Simulation summary

intermetallic MoNi2Al (space group P4/mmm) | PBEsol+DMFT | largest lasting moment of a d shell in the paramagnet: 0.110 μB | largest instantaneous moment of a d shell: 1.774 μB | mass enhancement of the quasiparticles: 1.261